First-principles data

formula	symmetry	method	magnetic moment per atom [μB per atom]
Ag2Ga2SSe3	C2	r²SCANh	0.00
SrAs2P	P-1	r²SCAN	0.00
CLi2Ni2	P4/mmm	r²SCAN	0.16
Lu7Pd2Te2	Imm2	r²SCAN+rVV10	0.00
Cl2NSc2	P-3m1	rev-vdW-DF2	0.00
Se2TeTl	P-1	HSE06+D3	0.00
marshite (CuI)	-	r²SCAN+rVV10	0.00
IrPSe4	P2/m	r²SCAN+rVV10	0.00